Simulation summary

Compound, Space group, expt., Functional, Result
AlSiTe3, "P-31m, trigonal", -, HSE06, calculated band gap Eg 1.57 eV
BaSF, "C2/m, monoclinic", -, r2SCAN, crystal density 4.57 g/cc; energy relative to competing phases -14 meV per atom; atomization energy per atom 4.90 eV/atom
Y3O4Br, Cmcm, -, HSE06, average volume per atom 17.2 Å^3/atom
Fe3CrO6, "R3, rhombohedral", -, PBE+U, formation energy per atom -1.80 eV/atom
LiHgMoO4, "P-1, triclinic", -, HSE06, calculated band gap Eg 3.69 eV
Na3AuO3, P42/mnm, density 5.2 g/cm³, r2SCAN, crystal density 5.28 g/cc; energy relative to competing phases -42 meV per atom; atomization energy per atom 3.37 eV/atom
RbMoBr4, "P4/mmm, tetragonal", -, r2SCAN+U+rVV10, maximum local moment m_max 2.27 Bohr magnetons; magnetisation μ0M 0.00 T; ferromagnetic stabilization energy relative to the lowest competing magnetic order -66 meV per magnetic atom
Co2RhS4, "Imma, orthorhombic", -, r2SCAN, formation energy per atom -0.57 eV/atom